First-principles data

Compound	Symmetry	Case	Functional	Remark	Result
orthorhombic LuNiAl2	Cmcm	(110) surface, film 11.1 angstroms in thickness	DFT-PBEsol	-	DOS near EF (about ±0.2 eV) 0.645 states/eV per atom
tetragonal Nb4Ir4Ga2BiSb	I-4	-	MS0	doubtful: it includes the strain energy of another functional's geometry	Nb2Ir2GaBi–Nb2Ir2GaSb mixing energy (I-42d endmembers as reference) 1.422 meV per atom
zircon-type ScVO4	I41/amd	Nb substituting for V, 1 in 6	DFT-r2SCAN	doubtful	substitution energy -0.15 eV
tetragonal In2AlNAs2	I-4m2	(100) surface, film 5.9 angstroms in thickness	HSEsol	-	calculated energy band gap 0.57 eV
triclinic Ba3Ag8Ga3	P-1	neutral missing barium atom (v(Ba)) (18-fold site), 28-atom supercell, referenced to the pure elements	PET-OMat-S (machine-learned potential)	-	defect formation enthalpy ΔHf 1.93 eV
Pd2Si	Fm-3m	(110) surface, 12.0 Å film	vdW-DF3-opt2	doubtful: it includes the strain energy of another functional's geometry	E_surf 1.36 J m⁻²
hexagonal HfZrMoN3	P63mc	tin-on-molybdenum substitution (Sn(Mo)), on 1 of 8 sublattice sites	PET-OMat-S (machine-learned potential)	-	substitution energy 2.43 eV
hexagonal MgRh2	P63/mmc	(10-10) surface, film 8.8 angstroms in thickness	DFT-HSE06	-	work function Φ 4.16 eV